DFT results

With r2SCAN+U, we obtain for Fe1 Ga1 O5 Sr2 [Cmc2_1] a Pugh's ratio B/G of 2.02, a longitudinal elastic wave velocity (vl) of 5.63 km s⁻¹, a speed of sound (transverse waves) of 3.08 km s⁻¹, an average acoustic velocity of 3.43 km s⁻¹, a characteristic Debye temperature Θ of 433 K and a κL,min of 1.2 W m-1 K-1.